{"formula": "ammonium chloride", "sg": "P4/nmm, tetragonal", "measured": "NH4Cl (cubic, Pm-3m): density 1.53 g/cm³ (290 K)", "xc": "rev-vdW-DF2", "crystallographic density D_x [g/cm³]": 1.53, "formation energy with respect to competing phases [meV atom⁻¹]": -80}